Computed values

orthorhombic CsK₃O(NO₂)₂ [Immm, #71] by r2SCAN meta-GGA -> formation energy -1.01 eV atom⁻¹